First-principles data

triclinic ordered ScTe0.5Se1.5 [P1, triclinic]; DFT (r2SCAN) (remark: without LO-TO splitting); highest-frequency Γ mode without LO–TO splitting: 282 cm^-1
CdI2-type HfS2, under an applied pressure of 4 GPa; GW (G₀W₀@PBE); calculated E_g (direct): 2.615 eV
monoclinic YSeO3F [P21/m, monoclinic], +1.5% uniaxial deformation along [100], cell otherwise fixed; DFT-PBEsol (remark: without LO-TO splitting); highest-frequency Γ mode without LO–TO splitting: 838 cm^-1
rhombohedral CdSe [R3m, rhombohedral]; DFT-PBEsol; calculated E_g: 0.5 eV [expt.: CdSe (phase not stated): band gap = 1.74 eV (bulk material)]